Simulation summary

1. Mo(110)-(2×1)-O (θ = 1/2, 3-fold hollow sites), C atom (in C11H13Hf; bonded to 3 H and Hf) of reacted HfCp2Me2 (split into C11H13Hf (on O) and CH3 (on Mo)), coverage 0.89 per nm²: RPBE ΔSCF on r2SCAN+rVV10 geometries (remark: its lab check passed, but had no case like this; other products may be lower) C 1s BE (vs. E_F, one-point calibration to experiment) 282.78 eV
2. nucleophilic cleavage of the Si–O bond of Si(OH)₃–OGa(OH)₂(H₂O), a molecular model of gallium silicate, by the F⁻ ion in water, 3 further explicit waters, etchant at 1 mol/L, associative path: r2SCAN-D4/SMD//B3LYP-D4 (remark: this method missed its lab check; the change with temperature is unreliable; a lower path may exist; the metal has fewer neighbors than in many solids, so may react far more easily than its film; the metal may hold too few waters; forms with a further bridge, which can be much lower, were left out) log10(k_Eyring/s⁻¹) per bond at 80 °C with 1 mol/L etchant 2.2
3. a-In-Zn-O (cation ratio In:Zn = 1:1), Zn atom (bonded to 3 O; to 4 O without the defect; 2.52 Å from the defect) at interstitial H (charge -1; as a hydroxyl; nearest metals Zn at 2.5 Å, Zn at 2.5 Å, Zn at 2.6 Å, In at 2.6 Å and In at 2.6 Å): HSE06 on r2SCAN geometries (remark: such values missed their lab check; a learned potential made the glass; metals trap two of the electrons, and in HSE06 such forms are almost never as stable as charge +1) ⁶⁷Zn quadrupolar coupling constant C_Q 46.8 MHz
4. short-circuited metal-insulator-metal stack (metal: Mo(110), insulator: wurtzite AlN(0001)), 8 cation planes thick, bcc Mo strained to fit the film, abrupt single-domain model: TASK on r2SCAN+rVV10 geometries (remark: not checked against measurements) out-of-plane electric field in the film (negative when opposite to the polarization) 3.9 MV/cm
5. InGaZnO₄ (amorphous, low density, 5.24 g/cm³), O atom (bonded to 1 Ga and 2 Zn; 2.99 Å from the defect) at an O vacancy holding one H (charge +1; as H on metal; the missing O was bonded to 1 In, 1 Ga and 1 Zn; nearest metals Ga at 1.5 Å, Zn at 2.4 Å, In at 3.3 Å, Zn at 3.4 Å and Zn at 3.4 Å): LAK on r2SCAN geometries (remark: such values missed their lab check; a learned potential made the glass) ¹⁷O quadrupolar coupling constant C_Q 4.35 MHz
6. reaction Ca(OH)₂(g) + e⁻ → Ca(OH)⁻(g) + OH(g): ωB97M-V//ωB97X-D3(BJ) (remark: not checked against measurements) thermodynamic threshold (T = 0 K) 3.86 eV
7. single adatom of Cu on the Ta(110) substrate capped with one pseudomorphic W layer: GGA-PBEsol (remark: the same calculation in r2SCAN+rVV10 missed its lab check on metal adatoms; the added element's arrangement is assumed) adsorption energy relative to the free atom (negative = bound) -3.820 eV
8. gas-phase dissociative ionization e⁻ + Rh(PMe3) → Rh⁺ + PMe3 + 2 e⁻: CCSD(T)//ωB97X-D3(BJ) (remark: not checked against measurements; a large triples correction; an atom's spin-orbit lowering may be too small) thermodynamic threshold (T = 0 K) 9.70 eV
9. [TiF₃(OH)(H₂O)₂](aq), distorted octahedral, singlet: ωB97M-V/SMD//B3LYP-D4 with no outer waters E(HOMO) -11.850 eV, LUMO energy (may be a diffuse state) 0.225 eV, continuum solvation energy -120.4 kJ/mol, μ 10.22 D
10. Si(111), with one H on each top Si atom, etch step (*Si)GeCl3 → *SiCl + GeCl2(g) (GeCl2 leaving), 1.15 nm² cell: transition-state theory on HSE06-D3(BJ)//r2SCAN+rVV10 with a ωB97M-V cluster correction (remark: r2SCAN+rVV10 missed its lab check on barriers) common logarithm of the barrier-crossing rate coefficient in s⁻¹ at 25 °C -8.1, common logarithm of the barrier-crossing rate coefficient in s⁻¹ at 250 °C 1.0, common logarithm of the barrier-crossing rate coefficient in s⁻¹ at 600 °C 5.9
11. silicon incorporated in place of zirconium in an orthorhombic Hf₀.₅Zr₀.₅O₂ thin-film stack contacted on both sides by TiN(111), 2.1 Å from the electrode's outer plane at interface 1, at a site bonded to 6 O, 6.3×10¹³ per cm²: r²SCAN (remark: one site in one model; the defect moves or rebonds away from this site; includes another atom's leaving its site; includes a wider rearrangement of the stack; far spins add noise; not checked against measurements) formation energy ΔE_form at μ_e = electrode Fermi energy (reference phases: Si and HCP Zr) 1.28 eV
12. gas-phase dissociative electron attachment e⁻ + GeH(NMe2)2 → GeH(NMe2)⁻ + NMe2: PBE0-D3(BJ)//ωB97X-D3(BJ) (remark: not checked against measurements) thermodynamic threshold (T = 0 K) 0.95 eV